DFT results

With DFT-r2SCAN, we obtain for Ti6InSb (Amm2) an elastic constant (C44) of 31.3 GPa, an elastic constant (C55) of 50.5 GPa and an elastic constant (C66) of 50.8 GPa.
Calculations on C$_5$H$_8$NO$_4$Tl (P2$_1$) with r2SCAN+rVV10 yield an elastic constant (C44) of 6.0 GPa, an elastic constant (C55) of 5.8 GPa, an elastic constant (C66) of 12.4 GPa, an elastic constant (C15) of 3.6 GPa, an elastic constant (C25) of -0.1 GPa and an elastic constant (C35) of 5.5 GPa.
Calculations on V$_4$Ga$_2$CN (P-3m1) with DFT-r2SCAN yield an elastic constant (C11) of 334 GPa, an elastic constant (C12) of 77.1 GPa, an elastic constant (C13) of 146 GPa, an elastic constant (C33) of 330 GPa, an elastic constant (C44) of 153 GPa and an elastic constant (C14) of -3.0 GPa.
Calculations on Li$_{16}$Ta$_2$ON$_8$ (R-3) with DFT-r2SCAN yield an elastic constant (C15) of 21.4 GPa.
With DFT-r2SCAN, we obtain for Ba$_2$F$_5$ (Ibam) an elastic constant (C11) of 97.1 GPa, an elastic constant (C12) of 40.4 GPa, an elastic constant (C13) of 48.6 GPa, an elastic constant (C22) of 82.8 GPa, an elastic constant (C23) of 44.8 GPa and an elastic constant (C33) of 115 GPa.
With DFT-r2SCAN, we obtain for HfTi$_2$Ni$_2$Pd$_2$As$_4$ (Pm) an elastic constant (C11) of 198 GPa, an elastic constant (C12) of 105 GPa, an elastic constant (C13) of 95.5 GPa, an elastic constant (C22) of 219 GPa, an elastic constant (C23) of 114 GPa and an elastic constant (C33) of 257 GPa.
Calculations on LaCuGe2 (Cmcm) with DFT-r2SCAN yield an elastic constant (C11) of 123 GPa, an elastic constant (C12) of 66.4 GPa, an elastic constant (C13) of 55.1 GPa, an elastic constant (C22) of 153 GPa, an elastic constant (C23) of 78.7 GPa and an elastic constant (C33) of 127 GPa.
With r2SCAN+U, we obtain for pyroxmangite (manganese(II) metasilicate) an elastic constant (C11) of 169 GPa, an elastic constant (C12) of 77.9 GPa, an elastic constant (C13) of 54.8 GPa, an elastic constant (C22) of 174 GPa, an elastic constant (C23) of 67.8 GPa and an elastic constant (C33) of 172 GPa.
Calculations on C$_2$H$_6$Br$_2$SSe (P2$_1$/c) with r2SCAN+rVV10 yield an elastic constant (C44) of 1.7 GPa, an elastic constant (C55) of 10.6 GPa, an elastic constant (C66) of 6.5 GPa, an elastic constant (C15) of 0.0 GPa, an elastic constant (C25) of 0.9 GPa and an elastic constant (C35) of -5.2 GPa.
Calculations on C$_7$H$_5$MgNO$_5$ (P2$_1$/c) with r2SCAN+rVV10 yield an elastic constant (C11) of 127 GPa, an elastic constant (C12) of 17.7 GPa, an elastic constant (C13) of 36.5 GPa, an elastic constant (C22) of 29.4 GPa, an elastic constant (C23) of 21.3 GPa and an elastic constant (C33) of 58.0 GPa.
Calculations on Hf$_2$TiCu (P4/mmm) with DFT-r2SCAN yield an elastic constant (C11) of 193 GPa, an elastic constant (C12) of 66.8 GPa, an elastic constant (C13) of 102 GPa, an elastic constant (C33) of 163 GPa, an elastic constant (C44) of 62.5 GPa and an elastic constant (C66) of 48.7 GPa.
With DFT-r2SCAN, we obtain for CaNi$_4$In (F-43m) an elastic constant (C11) of 188 GPa, an elastic constant (C12) of 95.3 GPa and an elastic constant (C44) of 63.8 GPa.